First-principles data

* BN [F-43m], Mg on B's site, charge 0, spin 1/2, about C3v symmetry, nucleus: N with 3 B at 1.53 Å and 1 Mg at 1.87 Å, with the most spin: PBEsol on HSE06 geometries isotropic part of the nitrogen-14 hyperfine tensor 8.39 MHz, dipolar hyperfine coupling T of ¹⁴N (A∥ = A_iso + 2T) 14.1 MHz, quadrupolar coupling constant CQ for nitrogen-14 -0.83 MHz, N↑ − N↓ in the atom's Voronoi cell 0.252 electrons